| formula | symmetry | system | method | remark | result |
|---|---|---|---|---|---|
| rhombohedral MgPd$_3$Sb$_8$ | #148 | - | r2SCAN | - | V/N 24.4 Å^3/atom |
| Ba3Sc2Te2O12 | P-6m2 | - | HSE06 | - | theoretical E$_{gap}$ 3.92 eV |
| (2 1 1) tetragonal W$_2$Si surface | #140 | - | r2SCAN | - | E$_{ad}$ (intact H$_2$O, r2SCAN) -1.05 eV |
| (1 1 0) cubic Ta$_2$NbRu surface | #225 | - | r2SCAN | - | surface energy σ 2.67 J/m^2 |
| triclinic Hf$_5$Sn$_7$O$_{24}$ | #1 | - | r2SCAN+rVV10 for the defects, against the other code's G0W0 band edges | - | p-type limit of E$_F$ − E$_V$(G0W0) 1.47 eV |
| CdTiO3 | R3c | ion: O, by: vacancy, directions: 3 | a search for hops corrected in HSE06 (with a learned potential, which alone relaxed some or all structures) | here with no correction for the supercell's size | O vacancy migration barrier for 3D diffusion (HSE06) 0.35 eV |
| hexagonal dipotassium peroxide | #189 | - | r2SCAN | - | bulk modulus B 37 GPa |
| rhombohedral Mn$_3$Ge$_2$ | #166 | - | r2SCAN | - | formation energy per atom -0.12 eV/atom |
| orthorhombic CsBe$_6$Si$_9$P$_{15}$ | #63 | - | r2SCAN+rVV10 | - | elongation ratio of the Wulff shape 1.05; equilibrium morphology flatness 3.37; area fraction of the dominant facet family in the Wulff shape 64 %; area-averaged γ of the equilibrium crystal shape (ECS) 0.71 J/m^2; formation energy of a 5 nm nanoparticle -0.286 eV/atom; sphericity of the Wulff shape 0.70 |
| CrIr3 | Pm-3m | (111) surface | RPBE | - | E$_{ads}$(H) from RPBE -0.49 eV; ΔE$_{ads}$(OH) at the RPBE level 0.00 eV; energy of adsorption of H minus that of OH using the Hammer–Hansen–Nørskov revised PBE (RPBE) functional -0.48 eV |
| (1 1 0) cubic MnRh$_2$Ir$_2$Ga$_3$ surface | #216 | slab: large | RPBE | - | E$_{ads}$(O) from RPBE 0.34 eV |
| hexagonal SrGa$_4$O$_7$ | #176 | face: (1 0 0) | a search for surface states (r2SCAN) | - | theoretical surface bandgap E$_g$ 3.25 eV |
| tetragonal Ba$_4$Sc$_2$Ti$_2$O$_{11}$ | #123 | - | r2SCAN | - | V/N 14.1 Å^3/atom |
| trigonal Hf$_6$Hg$_5$C$_5$ | #164 | - | r2SCAN | - | V/N 17.2 Å^3/atom |
| (1 1 0) cubic NbFeSn surface | #216 | - | r2SCAN | - | surface energy σ 1.93 J/m^2 |
| (01$\bar{1}$5) rhombohedral ScTiCu$_2$As$_3$ surface | #160 | - | r2SCAN | - | surface energy σ 0.61 J/m^2 |